Relaxed structures from a DFT study of Ti(CH3)Cp adsorbed on Si/Ti-terminated Ti5Si3(0001)

They can include metastable forms and reference structures, such as a clean host or a free molecule. Learned potentials proposed many of the starting structures, and made any amorphous part.

A slab (C6H8Si36Ti55, net moment 3.2 μB), relaxed in rev-vdW-DF2 with the first 48 atoms held:
105
Lattice="12.894 0 0 -6.447 11.1665 0 0 0 25" pbc="T T F"
Si 6.447 0.807 6
Si 2.525 1.458 6
Si 10.369 1.458 6
Ti 0 1.858 6
Ti 4.838 2.793 6
Ti 8.056 2.793 6
Si 0 4.529 6
Si 3.922 5.18 6
Si 8.972 5.18 6
Ti 6.447 5.58 6
Ti -1.609 6.515 6
Ti 1.609 6.515 6
Si 6.447 8.251 6
Si -2.525 8.902 6
Si 2.525 8.902 6
Ti 0 9.303 6
Ti -4.838 10.237 6
Ti 4.838 10.237 6
Ti 4.298 0 7.276
Ti 8.596 0 7.276
Ti -2.149 3.722 7.276
Ti 2.149 3.722 7.276
Ti -4.298 7.444 7.276
Ti 4.298 7.444 7.276
Ti 1.609 0.929 8.552
Ti 11.285 0.929 8.552
Ti 6.447 1.864 8.552
Si 3.922 2.264 8.552
Si 8.972 2.264 8.552
Si 0 2.915 8.552
Ti 4.838 4.651 8.552
Ti 8.056 4.651 8.552
Ti 0 5.586 8.552
Si -2.525 5.987 8.552
Si 2.525 5.987 8.552
Si 6.447 6.637 8.552
Ti -1.609 8.373 8.552
Ti 1.609 8.373 8.552
Ti 6.447 9.308 8.552
Si -3.922 9.709 8.552
Si 3.922 9.709 8.552
Si 0 10.36 8.552
Ti 4.298 0 9.829
Ti 8.596 0 9.829
Ti -2.149 3.722 9.829
Ti 2.149 3.722 9.829
Ti -4.298 7.444 9.829
Ti 4.298 7.444 9.829
Ti 8.022 2.786 11.022
Ti 6.434 5.51 10.985
Si 6.443 0.764 11.141
Si 2.562 1.477 11.114
Si 10.326 1.487 11.124
Ti -0.002 1.839 11.069
Ti 4.871 2.806 11.057
Si -0.003 4.506 11.089
Si 3.882 5.189 11.141
Si 8.987 5.168 11.068
Ti -1.6 6.527 11.13
Ti 1.571 6.534 11.084
Si -2.551 8.925 11.085
Si 2.534 8.918 11.07
Ti -0.01 9.268 11.081
Ti -4.871 10.25 11.092
Ti 4.856 10.261 11.086
Si 6.432 8.199 11.192
Ti -4.246 7.398 12.419
Ti 2.118 3.742 12.542
Ti -2.13 3.789 12.533
Ti 4.187 7.469 12.512
Ti -2.152 11.132 12.547
Ti 2.154 11.114 12.54
Si 6.396 6.634 13.34
Ti 1.551 0.883 13.449
Ti 11.332 0.892 13.457
Ti 6.459 2.005 13.525
Si 9.027 2.234 13.512
Ti 7.972 4.618 13.481
Ti -0.016 5.58 13.484
Ti -1.61 8.376 13.486
Ti 1.596 8.371 13.47
Si 3.893 2.241 13.575
Ti 4.884 4.602 13.623
Si -0.008 2.876 13.683
Si 2.481 5.99 13.698
Si -3.933 9.669 13.668
Si 3.961 9.717 13.713
Si -0.002 10.358 13.679
Si -2.535 6.006 13.802
Ti 6.472 9.178 13.775
Ti 8.123 7.044 15.043
C 6.572 3.843 15.203
H 6.667 2.762 15.527
C 7.757 4.704 15.697
C 5.393 4.529 15.814
H 6.74 9.884 15.802
H 4.404 4.057 15.907
H 8.673 4.168 15.978
C 6.872 8.778 15.95
H 5.967 8.415 16.46
C 5.805 5.604 16.602
C 7.219 5.723 16.608
H 7.713 8.747 16.676
H 5.123 6.245 17.164
H 7.765 6.128 17.47

A slab (C6H8Si36Ti55, net moment 1.3 μB), relaxed in rev-vdW-DF2 with the first 48 atoms held:
105
Lattice="12.894 0 0 -6.447 11.1665 0 0 0 25" pbc="T T F"
Si 6.447 0.807 6
Si 2.525 1.458 6
Si 10.369 1.458 6
Ti 0 1.858 6
Ti 4.838 2.793 6
Ti 8.056 2.793 6
Si 0 4.529 6
Si 3.922 5.18 6
Si 8.972 5.18 6
Ti 6.447 5.58 6
Ti -1.609 6.515 6
Ti 1.609 6.515 6
Si 6.447 8.251 6
Si -2.525 8.902 6
Si 2.525 8.902 6
Ti 0 9.303 6
Ti -4.838 10.237 6
Ti 4.838 10.237 6
Ti 4.298 0 7.276
Ti 8.596 0 7.276
Ti -2.149 3.722 7.276
Ti 2.149 3.722 7.276
Ti -4.298 7.444 7.276
Ti 4.298 7.444 7.276
Ti 1.609 0.929 8.552
Ti 11.285 0.929 8.552
Ti 6.447 1.864 8.552
Si 3.922 2.264 8.552
Si 8.972 2.264 8.552
Si 0 2.915 8.552
Ti 4.838 4.651 8.552
Ti 8.056 4.651 8.552
Ti 0 5.586 8.552
Si -2.525 5.987 8.552
Si 2.525 5.987 8.552
Si 6.447 6.637 8.552
Ti -1.609 8.373 8.552
Ti 1.609 8.373 8.552
Ti 6.447 9.308 8.552
Si -3.922 9.709 8.552
Si 3.922 9.709 8.552
Si 0 10.36 8.552
Ti 4.298 0 9.829
Ti 8.596 0 9.829
Ti -2.149 3.722 9.829
Ti 2.149 3.722 9.829
Ti -4.298 7.444 9.829
Ti 4.298 7.444 9.829
Si 6.457 0.774 11.108
Si 2.559 1.49 11.1
Si 10.334 1.479 11.096
Ti 0.002 1.826 11.085
Ti 4.87 2.807 11.063
Ti 8.028 2.822 11.086
Si -0.001 4.491 11.085
Si 3.894 5.195 11.087
Si 9.008 5.21 11.106
Ti 6.449 5.561 11.083
Ti -1.57 6.522 11.057
Ti 1.59 6.524 11.068
Si 6.443 8.232 11.091
Si -2.551 8.902 11.144
Si 2.555 8.916 11.084
Ti 0.004 9.263 11.085
Ti -4.858 10.264 11.097
Ti 4.859 10.26 11.085
Ti -2.126 11.148 12.437
Ti 2.125 3.732 12.536
Ti 10.74 3.714 12.537
Ti 4.303 7.447 12.541
Ti 8.563 7.474 12.54
Ti 2.156 11.161 12.533
Ti 4.857 4.626 13.435
Ti 0.003 5.626 13.436
Ti 1.61 8.328 13.433
Ti 11.264 0.939 13.475
Ti 1.58 0.955 13.469
Ti 8.055 4.656 13.472
Ti 6.435 9.315 13.469
Ti 6.417 1.821 13.555
Si 3.895 2.248 13.585
Si -2.513 6.001 13.6
Si 0.02 10.312 13.648
Si 8.927 2.277 13.67
Si -0.017 2.901 13.684
Si 2.514 5.987 13.668
Si 6.436 6.596 13.692
Ti -1.693 8.436 13.709
Si 3.945 9.723 13.685
Si -3.971 9.783 13.672
Ti -1.929 11.015 15.175
H -2.647 7.878 15.457
H 6.494 2.372 15.612
C -2.178 8.816 15.876
C 5.849 1.563 16.04
H 3.908 2.66 16.361
H -1.331 8.478 16.493
H -2.99 9.162 16.541
H 0.886 11.103 16.482
C 6.343 0.357 16.639
C 4.533 1.796 16.569
C 4.2 0.714 17.406
C -1.129 10.997 17.451
H 3.255 0.578 17.928
H -1.077 10.075 18.022

A slab (C6H8Si36Ti55, net moment 1.9 μB), relaxed in rev-vdW-DF2 with the first 48 atoms held:
105
Lattice="12.894 0 0 -6.447 11.1665 0 0 0 25" pbc="T T F"
Si 6.447 0.807 6
Si 2.525 1.458 6
Si 10.369 1.458 6
Ti 0 1.858 6
Ti 4.838 2.793 6
Ti 8.056 2.793 6
Si 0 4.529 6
Si 3.922 5.18 6
Si 8.972 5.18 6
Ti 6.447 5.58 6
Ti -1.609 6.515 6
Ti 1.609 6.515 6
Si 6.447 8.251 6
Si -2.525 8.902 6
Si 2.525 8.902 6
Ti 0 9.303 6
Ti -4.838 10.237 6
Ti 4.838 10.237 6
Ti 4.298 0 7.276
Ti 8.596 0 7.276
Ti -2.149 3.722 7.276
Ti 2.149 3.722 7.276
Ti -4.298 7.444 7.276
Ti 4.298 7.444 7.276
Ti 1.609 0.929 8.552
Ti 11.285 0.929 8.552
Ti 6.447 1.864 8.552
Si 3.922 2.264 8.552
Si 8.972 2.264 8.552
Si 0 2.915 8.552
Ti 4.838 4.651 8.552
Ti 8.056 4.651 8.552
Ti 0 5.586 8.552
Si -2.525 5.987 8.552
Si 2.525 5.987 8.552
Si 6.447 6.637 8.552
Ti -1.609 8.373 8.552
Ti 1.609 8.373 8.552
Ti 6.447 9.308 8.552
Si -3.922 9.709 8.552
Si 3.922 9.709 8.552
Si 0 10.36 8.552
Ti 4.298 0 9.829
Ti 8.596 0 9.829
Ti -2.149 3.722 9.829
Ti 2.149 3.722 9.829
Ti -4.298 7.444 9.829
Ti 4.298 7.444 9.829
Si 6.449 0.782 11.087
Si 2.554 1.457 11.106
Si 10.341 1.467 11.077
Ti 0.002 1.818 11.08
Ti 4.865 2.816 11.081
Ti 8.036 2.814 11.088
Si 3.896 5.205 11.09
Si 9.008 5.203 11.098
Ti 6.45 5.546 11.081
Ti -1.581 6.547 11.069
Ti 1.588 6.524 11.096
Si 6.449 8.212 11.093
Si -2.556 8.932 11.098
Si 2.555 8.915 11.092
Ti 0.003 9.284 11.072
Ti -4.869 10.245 11.077
Ti 4.864 10.245 11.074
Si -0.012 4.496 11.154
Ti 2.15 3.695 12.426
Ti 4.314 0.029 12.542
Ti 8.6 0.004 12.54
Ti 10.706 3.7 12.528
Ti 4.308 7.439 12.54
Ti -4.286 7.459 12.54
Ti 11.272 0.893 13.436
Ti 1.587 8.354 13.441
Ti 6.45 1.875 13.452
Ti 4.868 4.667 13.464
Ti 8.079 4.657 13.481
Ti -1.591 8.361 13.451
Ti 6.452 9.326 13.454
Ti 1.659 0.966 13.574
Si -0.021 2.872 13.601
Si -2.489 5.988 13.636
Si 3.965 2.332 13.658
Si 8.934 2.272 13.703
Ti 0.039 5.486 13.718
Si 2.552 5.954 13.662
Si 6.467 6.619 13.67
Si -3.93 9.732 13.651
Si 3.941 9.707 13.668
Si 0.006 10.323 13.676
Ti 1.898 3.623 15.167
H 0.15 6.426 15.516
H 2.077 0.446 15.652
C 0.448 5.394 15.891
C 2.06 1.471 16.09
H 4.252 1.902 16.336
H -0.434 5.005 16.427
H -0.11 1.749 16.605
C 3.223 2.167 16.561
H 1.222 5.663 16.627
C 0.92 2.077 16.712
C 2.798 3.233 17.376
C 1.377 3.168 17.477
H 3.443 3.964 17.861
H 0.752 3.84 18.056

A slab (C6H8Si36Ti55, net moment 3.5 μB), relaxed in rev-vdW-DF2 with the first 48 atoms held:
105
Lattice="12.894 0 0 -6.447 11.1665 0 0 0 25" pbc="T T F"
Si 6.447 0.807 6
Si 2.525 1.458 6
Si 10.369 1.458 6
Ti 0 1.858 6
Ti 4.838 2.793 6
Ti 8.056 2.793 6
Si 0 4.529 6
Si 3.922 5.18 6
Si 8.972 5.18 6
Ti 6.447 5.58 6
Ti -1.609 6.515 6
Ti 1.609 6.515 6
Si 6.447 8.251 6
Si -2.525 8.902 6
Si 2.525 8.902 6
Ti 0 9.303 6
Ti -4.838 10.237 6
Ti 4.838 10.237 6
Ti 4.298 0 7.276
Ti 8.596 0 7.276
Ti -2.149 3.722 7.276
Ti 2.149 3.722 7.276
Ti -4.298 7.444 7.276
Ti 4.298 7.444 7.276
Ti 1.609 0.929 8.552
Ti 11.285 0.929 8.552
Ti 6.447 1.864 8.552
Si 3.922 2.264 8.552
Si 8.972 2.264 8.552
Si 0 2.915 8.552
Ti 4.838 4.651 8.552
Ti 8.056 4.651 8.552
Ti 0 5.586 8.552
Si -2.525 5.987 8.552
Si 2.525 5.987 8.552
Si 6.447 6.637 8.552
Ti -1.609 8.373 8.552
Ti 1.609 8.373 8.552
Ti 6.447 9.308 8.552
Si -3.922 9.709 8.552
Si 3.922 9.709 8.552
Si 0 10.36 8.552
Ti 4.298 0 9.829
Ti 8.596 0 9.829
Ti -2.149 3.722 9.829
Ti 2.149 3.722 9.829
Ti -4.298 7.444 9.829
Ti 4.298 7.444 9.829
Ti -0.013 1.82 11.03
Ti -4.869 10.263 11.02
Si 6.466 0.788 11.123
Si 2.549 1.492 11.091
Ti 4.876 2.816 11.08
Ti 8.034 2.808 11.089
Si -0.015 4.476 11.119
Si 3.901 5.197 11.069
Si 8.99 5.182 11.081
Ti 6.446 5.554 11.067
Ti -1.594 6.521 11.082
Ti 1.574 6.52 11.093
Si -2.579 8.911 11.114
Si 2.553 8.915 11.114
Ti -0.01 9.264 11.099
Ti 4.866 10.248 11.066
Si 10.331 1.457 11.157
Si 6.449 8.219 11.156
Ti 4.326 0.031 12.377
Ti 2.168 3.775 12.506
Ti 4.287 7.397 12.544
Ti 8.594 7.373 12.521
Ti 10.673 3.704 12.551
Ti 2.1 11.144 12.571
Ti 4.87 4.643 13.436
Ti 1.577 0.894 13.482
Si -0.002 2.957 13.529
Ti 8.009 4.611 13.45
Ti -0.006 5.601 13.475
Ti -1.622 8.308 13.47
Ti 1.605 8.359 13.488
Si -3.85 9.665 13.464
Ti 11.438 0.855 13.566
Si 3.877 2.275 13.598
Ti 6.497 9.391 13.622
Si 3.933 9.692 13.606
Ti 6.353 1.712 13.724
Si 8.916 2.23 13.701
Si -2.515 5.961 13.706
Si 2.49 6.003 13.729
Si 6.445 6.615 13.66
Si -0.069 10.257 13.714
Ti 4.023 0.118 15.006
C 0.329 0.018 15.246
H 12.325 0.603 15.605
C 1.668 0.643 15.698
C 6.86 9.799 15.797
H 6.692 1.706 15.92
H 5.979 9.149 15.923
C 5.764 1.085 15.982
H 1.631 1.694 16.015
H 6.092 0.177 16.528
C -4.862 9.637 16.55
C -4.092 10.819 16.544
H 5.087 1.676 16.635
H -4.588 8.716 17.065
H -3.408 11.073 17.365

A slab (C6H8Si36Ti55, net moment 2.3 μB), relaxed in rev-vdW-DF2 with the first 48 atoms held:
105
Lattice="12.894 0 0 -6.447 11.1665 0 0 0 25" pbc="T T F"
Si 6.447 0.807 6
Si 2.525 1.458 6
Si 10.369 1.458 6
Ti 0 1.858 6
Ti 4.838 2.793 6
Ti 8.056 2.793 6
Si 0 4.529 6
Si 3.922 5.18 6
Si 8.972 5.18 6
Ti 6.447 5.58 6
Ti -1.609 6.515 6
Ti 1.609 6.515 6
Si 6.447 8.251 6
Si -2.525 8.902 6
Si 2.525 8.902 6
Ti 0 9.303 6
Ti -4.838 10.237 6
Ti 4.838 10.237 6
Ti 4.298 0 7.276
Ti 8.596 0 7.276
Ti -2.149 3.722 7.276
Ti 2.149 3.722 7.276
Ti -4.298 7.444 7.276
Ti 4.298 7.444 7.276
Ti 1.609 0.929 8.552
Ti 11.285 0.929 8.552
Ti 6.447 1.864 8.552
Si 3.922 2.264 8.552
Si 8.972 2.264 8.552
Si 0 2.915 8.552
Ti 4.838 4.651 8.552
Ti 8.056 4.651 8.552
Ti 0 5.586 8.552
Si -2.525 5.987 8.552
Si 2.525 5.987 8.552
Si 6.447 6.637 8.552
Ti -1.609 8.373 8.552
Ti 1.609 8.373 8.552
Ti 6.447 9.308 8.552
Si -3.922 9.709 8.552
Si 3.922 9.709 8.552
Si 0 10.36 8.552
Ti 4.298 0 9.829
Ti 8.596 0 9.829
Ti -2.149 3.722 9.829
Ti 2.149 3.722 9.829
Ti -4.298 7.444 9.829
Ti 4.298 7.444 9.829
Ti 6.448 5.46 10.95
Ti 4.856 2.8 11.04
Ti 8.039 2.8 11.039
Si 6.447 0.777 11.12
Si 2.562 1.482 11.121
Si 10.332 1.482 11.121
Ti 0 1.843 11.075
Si 0.001 4.512 11.075
Si 3.886 5.186 11.128
Si 9.008 5.186 11.123
Ti -1.582 6.539 11.091
Ti 1.583 6.539 11.091
Si -2.549 8.925 11.082
Si 2.547 8.924 11.08
Ti 0 9.277 11.082
Ti -4.867 10.254 11.092
Ti 4.867 10.253 11.094
Si 6.447 8.193 11.185
Ti -2.107 3.768 12.537
Ti 2.108 3.766 12.538
Ti -4.197 7.443 12.529
Ti 4.198 7.448 12.529
Ti -2.137 11.14 12.544
Ti 2.141 11.136 12.544
Si 6.447 6.59 13.167
Ti 1.558 0.895 13.458
Ti 11.339 0.894 13.457
Ti 6.449 2.045 13.478
Si 3.875 2.248 13.537
Si 9.024 2.245 13.532
Ti 0.002 5.549 13.476
Ti -1.602 8.392 13.47
Ti 1.604 8.391 13.47
Ti 4.89 4.637 13.616
Ti 8.009 4.636 13.608
Si 0.001 2.871 13.706
Si -2.467 6.009 13.725
Si 2.473 6.008 13.722
Ti 6.449 9.158 13.737
Si -3.95 9.726 13.681
Si 3.954 9.727 13.687
Si 0.001 10.361 13.697
C 6.455 3.72 15.129
H 6.453 2.613 15.454
Ti 6.463 6.468 15.518
H 4.257 4.13 15.697
H 8.657 4.119 15.683
C 5.302 4.494 15.793
C 7.615 4.488 15.786
H 6.451 9.673 15.916
C 6.46 8.561 15.99
H 5.563 8.31 16.606
H 7.37 8.323 16.593
C 5.758 5.024 17.06
C 7.17 5.02 17.056
H 5.11 5.374 17.863
H 7.825 5.367 17.854
